compound, space group, system, method, lowest Γ-point phonon frequency excluding acoustic modes (imaginary reported as negative) [1/cm]
HfPdSi, Pnma, P = 10 GPa, PET-MAD-S 1.6+D3(BJ) (machine-learned potential), 119.0
TiSi2O6, C2, under biaxial strain of +1.5% in the (001) plane, rigid-ion Morse (force field), 106.2
hexagonal-diamond Ge, P63/mmc, -, r2SCAN meta-GGA, 56.01
HfW3Se8, P1, -, MACE-MPA-0 (machine-learned potential), 58.15